VPd4Au3 (Fmmm, orthorhombic), -3% biaxial strain in the (001) plane | r2SCAN | magnetic moment 0.00 μB per atom
MnN (I4/mmm, tetragonal), -1% biaxial strain in the (001) plane | LDA | magnetic moment 0.00 μB per atom
Co2CrGaO6 (R3, rhombohedral) | HSE06 | magnetic moment 0.30 μB per atom
Fe2PdCo6 (C2/m) | HISS | magnetic moment 2.00 μB per atom
VSe2 (P42/mnm) | r2SCAN (remark: doubtful: it relaxed to a cell whose proportions differ from the given one's by over 8%) | magnetic moment 0.35 μB per atom
Fe3CoPd2 (C2/m, monoclinic) | PBEsol | magnetic moment 1.74 μB per atom
MoPO4 (Cmcm, orthorhombic), at 15 GPa | r2SCAN (remark: not the ground state) | magnetic moment 0.50 μB per atom
IrCoAl2 (P4/mmm) | MS1 | magnetic moment 0.10 μB per atom
YFeIn (C2/m, monoclinic), at 6 GPa | HSE06 (remark: doubtful: it relaxed to a cell whose proportions differ from the given one's by over 8%) | magnetic moment 0.86 μB per atom
Mn3Ni5 (Cmmm, orthorhombic) | LDA | magnetic moment 1.58 μB per atom
Mn2Co5Pt (P4mm, tetragonal), +2% biaxial strain in the (110) plane | r2SCAN | magnetic moment 2.08 μB per atom
CsRb2Co3F9 (C2, monoclinic) | r2SCAN | magnetic moment 0.60 μB per atom
MnSnS4 (P2/m, monoclinic), spins ferromagnetic | HSE06 | magnetic moment 0.50 μB per atom
NiFe (Pm-3m) | WC | magnetic moment 1.73 μB per atom; vs expt.: Fe0.5Ni0.5 (alloy, Fm-3m): saturation moment per atom 1.56 μB (single crystal, 300 K, disordered, volume magnetization)
CaEuFe4Si4 (Cmmm, orthorhombic), -3% biaxial strain in the (010) plane | PBEsol | magnetic moment 1.02 μB per atom
U2RuGa8 (P4/mmm, tetragonal), +1.6% uniaxial strain along [001] | PBEsol+SOC (remark: not the ground state; doubtful) | magnetic moment 0.21 μB per atom